Computed values

When an ordered monolayer of the phosphonic acid C11H23O3P (R-PO(OH)2 → RPO3H* + H*, R = undec-10-enyl, H* on a surface anion) on pristine (-111) facet of monoclinic-phase ZrO2 (coverage 4.51 molecules nm⁻², 2 per surface cell) is calculated with rev-vdW-DF2 (remark: this kind of calculation missed its lab check; such tilts were far too large; a proton has passed between the heads, so the equation gives their average form), the average inclination of the tails to the substrate normal is 15 deg.
We ran r2SCAN on an O atom (bonded to 3 Ga and 1 Zn; 3.79 Å from the defect) at interstitial H (charge +1; as a hydroxyl; nearest metals Ga at 2.3 Å, Zn at 2.6 Å, Zn at 2.6 Å, Ga at 3.1 Å and Zn at 3.1 Å) in amorphous oxide of Ga and Zn in the atomic ratio 2:1 (remark: not checked against measurements; a learned potential made the glass; without the cell's charged background, about 0.2 eV higher per unit of positive charge; with the core hole its sign may differ) and found that its O 1s XPS binding energy shift (initial-state approximation) referenced to the mean of all O sites in the defect-free film is 0.91 eV and its initial-state oxygen 1s core-electron binding energy minus that of the same atom without the defect is -0.29 eV.
When the reaction OH(surface) + HCl(g) → Cl(surface) + H2O(g) on hydroxylated MgO(111), with 13.1 bridging OH per nm², after replacing 9.8 OH per nm² by Cl (0.92 nm² cell) is calculated with RPBE//r2SCAN+rVV10 (remark: not checked against measurements; a rebuilt layer, which a real surface needn't reach), the ΔEr averaged over coverage from 0 to this value is 0.12 eV and the mean reaction energy between 6.6 nm⁻² and this coverage is -0.21 eV.
When Ca on Al's site next to a vacancy of O in α-Al2O3 [R-3c] (charge +1) is calculated with r2SCAN, the Al Bader charge (one atom, 2.7 Å from the defect center) is 2.48 e, the O Bader charge (one atom, 2.7 Å from the defect center) is -1.67 e, the O Bader charge (one atom, 2.8 Å from the defect center) is -1.67 e, the O Bader charge (one atom, 3.0 Å from the defect center) is -1.67 e, the mean QTAIM charge q(O) of 3 atoms 3.1 Å from the centre of the defect is -1.67 e and the O Bader charge (one atom, 4.3 Å from the defect center) is -1.68 e.